Calculated properties

Crystal; Case; Theory; Mean length of the stretching bonds [Å]
α-cristobalite SiO2(101) with 4.9 single silanols per nm²; "band of the O-H stretch of hydrogen-bonded OH bonded to Ge (mixed with the O-H stretch of hydrogen-bonded OH bonded to Si; the lower in wavenumber of 2 such; one mode per cell) at the reacting site before the step Ge-O-H* + Hf(NMe2)4 → Ge-O-Hf(NMe2)3* + HNMe2 (earlier: GeCl4 binds at O-H and loses Cl as HCl, then H2O replaces the grafted group's Cl with OH, releasing HCl (three times)), 1.6 nm² cell"; rev-vdW-DF2; 0.998